{"compound": "Na6HgF8", "space_group": "Fm-3m", "method": "r2SCAN meta-GGA", "mean Bader charge on sodium atoms [e]": 0.90, "mean Bader charge on mercury atoms [e]": 1.20, "mean Bader charge on fluorine atoms [e]": -0.82}